* wurtzite GaN, Hᵢ–Ca_Ga complex, charge +1, spin 1/2, about C1 symmetry, nucleus: Ga with 4 N at 1.92 to 1.96 Å, 1.96 Å from the atom with the most spin: DD-PBE0 on HSE06 geometries e²qQ/h for ⁶⁹Ga 19.8 MHz, integrated spin magnetization in the atom's Voronoi volume -0.006 electrons
* beta-Ga₂O₃, Ti_Ga–F_O complex, charge +1, spin 1/2, on the O site with 3 Ga at a mean 1.91 Å and the Ga site with 6 O at a mean 2.00 Å, about C1 symmetry, nucleus: Ga with 4 O at 1.82 to 1.87 Å, 3.39 Å from the atom with the most spin: PBEsol on HSE06 geometries e²qQ/h for ⁶⁹Ga 16.7 MHz, integrated spin magnetization in the atom's Voronoi volume 0.002 electrons